Computed values

compound, case, functional, remark, initial-state chemical shift of the O 1s binding energy from its mean in the defect-free film [eV], initial-state O 1s core-level binding energy shift relative to the same atom in the defect-free structure [eV]
a-InGaZnO4 at a low density of 5.24 g/cm³, "O atom (bonded to 3 In; 3.98 Å from the defect) at an O vacancy holding two H (charge +2; as one H on metal and a hydroxyl; the missing O was bonded to 2 In and 1 Ga; nearest metals Ga at 1.8 Å, In at 2.3 Å, In at 2.4 Å, Ga at 3.2 Å and In at 3.4 Å)", r²SCAN, "not checked against measurements; a learned potential made the glass; without the cell's charged background, about 0.2 eV higher per unit of positive charge; with the core hole its sign may differ", 0.17, 0.04